DFT results

Calculations on a Pd_{Au} center (site 3 of 3) in Au3 Ni1 (I4/mmm) (x_Pd = 3.33%) with PBEsol (remark: doubtful) yield a density of states within about 0.4 eV of the Fermi level of 0.820 states/eV per atom.
Calculations on Al1 Co3 Ga2 (P4/mmm) with BEEF-vdW yield a density of states within about 0.4 eV of the Fermi level of 0.580 states/eV per atom.
Calculations on a neutral Pd-on-In antisite (next to 1 Al, 5 In and 8 Pd) in Pd4In3Al (P4/mmm) (32-atom cell) with r2SCAN+D3(BJ) yield a density of states within about 0.4 eV of the Fermi level of 0.338 states/eV per atom.
Calculations on CrPt6Ga (P4/mmm) with BEEF-vdW yield a density of states within about 0.4 eV of the Fermi level of 0.947 states/eV per atom, a spin polarisation near the Fermi level of 41.41 % and a largest spin moment on one atom of 2.836 μB.
With HSE06, we obtain for a Ge_{Nb}× center (6-fold site) in Ge2 Nb3 (P4/mbm) (30-atom supercell) a density of states within about 0.4 eV of the Fermi level of 0.392 states/eV per atom.
Calculations on a V_{Mo}× center in Cr1 Hf2 Mo3 (R3̄m) (24-atom supercell) with r2SCAN+rVV10 yield a density of states within about 0.4 eV of the Fermi level of 0.806 states/eV per atom.
Calculations on Al4 Mo1 Nb1 Pt2 (Pmm2) with r2SCAN yield a density of states within about 0.4 eV of the Fermi level of 0.608 states/eV per atom.
With LDA, we obtain for W substituting for Hf in Ca2HfIr3 (P63/mmc) (16.7% W) a density of states within about 0.4 eV of the Fermi level of 0.639 states/eV per atom.
Calculations on Cu substituting for Ni in Sc3NiAu2 (P4/mmm) (1 in 4) with r2SCAN+rVV10 yield a density of states within about 0.4 eV of the Fermi level of 0.696 states/eV per atom.
With r2SCAN, we obtain for Fe substituting for Ru in Ta3Ru (Fm-3m) (1 in 8) a density of states within about 0.4 eV of the Fermi level of 0.657 states/eV per atom.
With TASK, we obtain for β-tungsten monoboride (Cmcm) a density of states within about 0.4 eV of the Fermi level of 0.341 states/eV per atom.
With mBEEF, we obtain for a Pb_{As} center in As1 La1 O1 Rh1 (P4/nmm) (1 out of 8) a density of states within about 0.4 eV of the Fermi level of 0.395 states/eV per atom.
With LDA, we obtain for a Nᵢ× center in Ag6 Cu1 (I4/mmm) (35-atom supercell) a density of states within about 0.4 eV of the Fermi level of 0.278 states/eV per atom.
With PBEsol, we obtain for a Mn_{Yb}× center in Mn1 Se4 Yb2 (Fd3̄m) (28-atom supercell) (remark: doubtful) a density of states within about 0.4 eV of the Fermi level of 2.336 states/eV per atom and a net spin moment of the cell of 17 μB.
Calculations on Al2 Cu2 In1 Ni2 (Amm2) with r2SCAN yield a density of states within about 0.4 eV of the Fermi level of 0.352 states/eV per atom and an energy of mixing from Ni2Cu2Al3 and Ni2Cu2In3 in the I4mm structure of 46.39 meV/atom.
Calculations on C substituting for O in corundum-type V2O3 (R-3c) (1 in 24) with r2SCAN yield a density of states within about 0.4 eV of the Fermi level of 0.456 states/eV per atom, a spin polarisation near the Fermi level of 97.50 %, a net spin moment of the cell of 30 μB and a largest spin moment on one atom of 1.661 μB.
With HSE06, we obtain for a W_{Sn} center in Cu3 Sn1 (P6₃/mmc) (x_W = 16.7%) a density of states within about 0.4 eV of the Fermi level of 0.268 states/eV per atom.
Calculations on an Ag_{Cu} center in Co2 Cu1 Mn1 N1 (P2/m) (1 out of 6) with HSE06 yield a density of states within about 0.4 eV of the Fermi level of 0.179 states/eV per atom, a spin polarisation near the Fermi level of -52.99 %, a net spin moment of the cell of 43.76 μB and a largest spin moment on one atom of 3.608 μB.
With BEEF-vdW, we obtain for Pb substituting for Sb in SnSb3 (R-3m) (1 in 24) a density of states within about 0.4 eV of the Fermi level of 0.387 states/eV per atom.
Calculations on As1 O1 Sc2 (R3̄m) with LDA yield a density of states within about 0.4 eV of the Fermi level of 0.394 states/eV per atom.
Calculations on a V_{Al}× center (site 1 of 3) in Ag1 Al4 Au3 La2 (P4̄m2) (30-atom supercell) with MS-PBEl yield a density of states within about 0.4 eV of the Fermi level of 0.580 states/eV per atom.
With r2SCAN+SOC, we obtain for an Ag_{In} center in Au4 In2 Pd1 (Cmmm) (1 out of 8) a density of states within about 0.4 eV of the Fermi level of 0.341 states/eV per atom.
With OFR2, we obtain for Ag1 Pt1 (Pmmn) a density of states within about 0.4 eV of the Fermi level of 0.457 states/eV per atom.
With r2SCAN, we obtain for C2 P1 Sc6 Se3 (P1̄) a density of states within about 0.4 eV of the Fermi level of 0.229 states/eV per atom.
Calculations on a Zr_{Ti} center (site 3 of 4) in C2 Hf1 N3 Ti4 (R3m) (1 out of 16) with HISS yield a density of states within about 0.4 eV of the Fermi level of 0.255 states/eV per atom.
Calculations on Rh5Co8Ni3 (P3m1) with optB88-vdW yield a density of states within about 0.4 eV of the Fermi level of 1.223 states/eV per atom, a spin polarisation near the Fermi level of -29.17 % and a largest spin moment on one atom of 1.772 μB.
With r2SCAN, we obtain for a Ga_{Si} center in Pd1 Pt1 Si1 (P4/nmm) (1 out of 8) a density of states within about 0.4 eV of the Fermi level of 0.143 states/eV per atom.
With r2SCAN, we obtain for a V_{Se}× center (next to 3 Li, 2 Mn and 1 Sc) in Li2 Mn1 Sc1 Se4 (P2/m) (32-atom supercell) a density of states within about 0.4 eV of the Fermi level of 0.144 states/eV per atom, a spin polarisation near the Fermi level of 99.37 %, a net spin moment of the cell of 18 μB and a largest spin moment on one atom of 4.442 μB.
With HSE06, we obtain for an Y_{Hf} center in C3 Hf2 V2 (C2/m) (1 out of 10) a density of states within about 0.4 eV of the Fermi level of 0.268 states/eV per atom.
Calculations on Ba3 Hf2 O9 V1 (P3̄m1) with HSE06 (remark: doubtful) yield a density of states within about 0.4 eV of the Fermi level of 0.000 states/eV per atom.
Calculations on a Cᵢ× center in ordered HfAs₀.₅P₀.₅ (R3m) (52-atom supercell) with r2SCAN yield a density of states within about 0.4 eV of the Fermi level of 0.198 states/eV per atom.
Calculations on a V_{Nb}× center in La1 Nb2 Ni9 (C2/m) (36-atom supercell) with BEEF-vdW yield a density of states within about 0.4 eV of the Fermi level of 1.128 states/eV per atom.